optB86b-vdW predicts that Ti2PtTe6 (C2/m) (external pressure of 6 GPa) has an electronic density of states near the Fermi level (within about 0.2 eV) of 0.606 states/eV per atom. DFT (r2SCAN) predicts that Ge3Si4C3 (R3m) has a formation energy per atom of 0.45 eV atom⁻¹. hybrid DFT (HSE06) predicts that MgLa3Fe (Pm-3m) has a formation energy per atom of 0.26 eV atom⁻¹. optB88-vdW predicts that LaCoGa5 (P4/mmm) has an electronic density of states near the Fermi level (within about 0.2 eV) of 0.364 states/eV per atom. PET-OMat-S (machine-learned potential) predicts that Pt4AuCu5 (P4/mmm) has a minimum optical phonon frequency ω_min at the Γ point (imaginary modes negative) of 38.59 cm⁻¹. rVV10 predicts that VSn4Se10 (P-3m1) has a magnetic moment per atom of 0.08 μB/atom. WC predicts that Cu2Al5 (I4/mmm) (biaxial ε∥ = -1.5%, (100) plane) has an electronic density of states near the Fermi level (within about 0.2 eV) of 0.359 states/eV per atom. TPSSh predicts that Mg4MnCd3S4Te4 (Cm) (+1.5% uniaxial strain along [010]) has a theoretical electronic band gap of 2.13 eV.